An O atom (bonded to 1 Ga and 3 Zn; 3.05 Å from the defect) at an O vacancy holding two H (charge 0; as two H on metals; the missing O was bonded to 2 In, 1 Ga and 1 Zn; nearest metals Ga at 1.7 Å, Zn at 2.0 Å, In at 2.2 Å, In at 2.6 Å and Zn at 3.3 Å) in InGaZnO4 quenched into the amorphous state at 3 K ps⁻¹ was studied in HSE06 on r2SCAN geometries (remark: such values missed their lab check; a learned potential made the glass), where its ¹⁷O quadrupole coupling constant (C_Q) equals 2.55 MHz.